Calculated properties

HSE run on pyrochlore Nd2Sn2O7 (remark: 4f levels left out) finished: computed band-gap energy = 4.45 eV [measured: band gap = 3.5 eV (pyrochlore)]
HSE06+D3 run on Ga2PbTe (I-42d) finished: computed band-gap energy = 0.00 eV